Calculated properties

r2SCAN run on cubic RuSi (#221), in shear on (112) along [11-1], other stresses relaxed (remark: not checked against measurements; in r2SCAN an instability sets in before the peak) finished: engineering shear strain at the peak stress = 24.5 %
r2SCAN run on hexagonal Ti₂AlC (#194), nitrogen in an interstitial position (Nᵢ), most stable site, N next to 3 Al and 2 Ti, N taken from N2 gas (remark: not checked against measurements) finished: solution energy (without zero-point energy) = -1.45 eV, solution energy (with zero-point energy) = -1.43 eV
r2SCAN+rVV10 run on clean Al(111) surface, surface Al atom (bonded to 9 Al, and to O of the adsorbate; level with the adsorbate-free surface's top heavy atom; one of 2 alike) beside reacted NO (split into N (on Al) and O (on Al)), coverage 0.91 per nm² (remark: other products may be lower) finished: shortest bond length Al-Al = 2.76 Å, longest bond length Al-Al = 2.99 Å, bond length Al-O (to the adsorbate) = 1.83 Å
optB88-vdW//rev-vdW-DF2 run on NH₂* dissociation to NH* + H* at the (100) surface of rhodium (remark: the same calculation in rev-vdW-DF2 missed its lab check) finished: activation barrier from the adsorbed reactant = 1.18 eV
r2SCAN-D4//ωB97X-D3(BJ) run on reactant complex (RC) of the protolysis Al(CH₃O)(CH₃)Cl(g) + CH₃OH(g) → Al(CH₃O)₂Cl(g) + CH₄(g), singlet (remark: not checked against measurements) finished: enthalpy at 298 K relative to the separated reactants = -97.8 kJ/mol
DD-PBE0 on HSE06 geometries run on ordered Hf₀.₅Zr₀.₅O₂ (#7), zinc on the hafnium site (ZnHf), polar orthorhombic phase, Hf and Zr in alternate (001) planes, charge -1, spin 1/2, about C1 symmetry, nucleus: O with 1 Hf at 2.00 Å, 1 Zr at 2.09 Å and 1 Zn at 2.16 Å, 2.68 Å from the atom with the most spin (remark: this charge is never the stable one; the sign means little, as η is near 1) finished: quadrupole coupling eQVzz/h of ¹⁷O = -1.25 MHz
optB88-vdW//rev-vdW-DF2 run on IrCl₃* → IrCl₂* + Cl* on Ir(111) already carrying 7.8 × 10¹⁴ Si adatoms/cm², 1.03 nm² cell (remark: the same calculation in rev-vdW-DF2 missed its lab check on clean surfaces' barriers; the surface itself rearranges) finished: energy of the transition state relative to the gas-phase reactant = -4.87 eV
optB88-vdW//rev-vdW-DF2 run on bond-breaking step NH₃* → NH₂* + hydrogen adatom on molybdenum (321) with a preadsorbed CH₂CHCH₂ density of 2.7 nm⁻², 1.11 nm² cell (remark: the same calculation in rev-vdW-DF2 missed its lab check on clean surfaces' barriers; any barrier to entering the layer is left out) finished: energy of the transition state relative to the gas-phase reactant = -0.18 eV
HSE06 ΔSCF on r2SCAN geometries run on amorphous Ga-Zn mixed oxide with a molar Ga-to-Zn ratio of 1:1, O atom (of those within 4 Å) whose 1s level changes most at an O vacancy holding one H (charge -1; with two electrons trapped on metals) (remark: not checked against measurements; a learned potential made the glass; without the cell's charged background, about 0.2 eV higher per unit of positive charge; some sites may ionize in a larger cell; some sites aren't minima in HSE06; some sites include a lasting rearrangement of the glass) finished: core-level O 1s binding-energy shift (relative to its element's mean in the defect-free film, mean over 27 sites) = -0.38 eV, core-level O 1s binding-energy shift (relative to its element's mean in the defect-free film, lowest of 27 sites) = -1.26 eV, core-level O 1s binding-energy shift (relative to its element's mean in the defect-free film, highest of 27 sites) = 0.34 eV, core-level O 1s binding-energy shift (relative to its element's mean in the defect-free film, mean over the 11 sites where it's bonded to 2 Ga and 1 Zn) = -0.29 eV, core-level O 1s binding-energy shift (relative to its element's mean in the defect-free film, mean over the 3 sites where it's bonded to 2 Ga and 2 Zn) = -0.17 eV, core-level O 1s binding-energy shift (relative to its element's mean in the defect-free film, mean over the 3 sites where it's bonded to 3 Ga) = -0.33 eV
r2SCAN+rVV10 run on (101) surface of α-cristobalite SiO₂ with 4.9 Q³ silanols per nm², reaction O-H* + Ti(OEt)4 → O-Ti(OEt)3* + EtOH (first ligand exchange), 1.63 nm² cell finished: highest occupied level of the slab (before the step, relative to vacuum) = -8.31 eV, lowest unoccupied level of the slab (before the step, relative to vacuum) = -1.60 eV, change in the cell's outward dipole (at the transition state, from the surface before the step) = 0.45 e Å
ωB97M-V/SMD//B3LYP-D4 with no outer waters run on aqueous conversion of [Cu(C2H4NO2)(H2O)] (distorted T-shaped, singlet, ligand bound by 1 O on N and 1 carbonyl O, protonated at amide N) to [Cu(C2H4NO2)(H2O)2] (T-shaped, singlet, ligand bound by 1 amide N, protonated at O on N), balanced by liquid water; ligand, in any protonation state: acetohydroxamate (remark: not checked against measurements) finished: standard Gibbs energy change at 25 °C = 13.9 kJ/mol
binary-encounter-Bethe (BEB) theory on G0W0 levels//ωB97X-D3(BJ) run on gaseous BCl2(OH), name: dichloro(hydroxy)borane (remark: not checked against measurements) finished: total electron-impact ionization cross section at 100 eV = 9.71 Å², total electron-impact ionization cross section at 200 eV = 7.74 Å², total electron-impact ionization cross section at 500 eV = 4.55 Å², total electron-impact ionization cross section at 1000 eV = 2.76 Å²
r2SCAN+rVV10 run on layered hexagonal GaN co-doped with 16.7 cat% Mg and 16.7 cat% Ti, held flat, clamped to the wurtzite phase's (0001) plane at 0% biaxial strain, one quasi-random Ga32Mg8Ti8N48 cell (remark: not checked against measurements) finished: lattice constant a = 3.229 Å, lattice constant c = 4.795 Å
r2SCAN run on cubic CoSi (#198), I bound to the Co vacancy, I next to 6 Co and 7 Si, one Si atom moved from its own site to a site of Co (remark: not checked against measurements; the small cell strains the interstitial, raising its energy) finished: binding energy of interstitial I to the vacancy (positive if they attract, without zero-point energy) = 3.56 eV, binding energy of interstitial I to the vacancy (positive if they attract, with zero-point energy) = 3.56 eV
rev-vdW-DF2 run on solid Ta(C8H16N2)(C5Me5)(NHtBu) (C8H16N2 has SMILES C=C([N-]C(C)C)[N-]C(C)C), molecular crystal, space group P21/c, 4 formula units per primitive cell (remark: this method missed its lab check on differences between like compounds; this functional's sublimation energies depend on the pseudopotentials) finished: static sublimation energy (no vibrations) = 132.8 kJ/mol, sublimation enthalpy at 298 K (estimated as the static energy minus 2RT) = 127.8 kJ/mol, energy to separate the crystal into unrelaxed molecules = 138.6 kJ/mol, energy change of a free molecule on relaxing from its shape in the crystal = -5.8 kJ/mol
LC-ωPBE-D3(BJ)/SMD//B3LYP-D4 with no outer waters run on aqueous conversion of [Bi(C2H5O7P2)(H2O)4] (roughly pentagonal bipyramidal, singlet, ligand bound by 1 alcohol O and 2 phosphoryl O, protonated at phosphoryl O ×2) to [Bi(C2H5O7P2)(H2O)3] (square pyramidal, singlet, ligand bound by 2 phosphoryl O, protonated at alcohol O and phosphoryl O), balanced by liquid water; ligand, in any protonation state: 1-hydroxyethane-1,1-diphosphonate (remark: not checked against measurements) finished: standard Gibbs energy change at 25 °C = 3.1 kJ/mol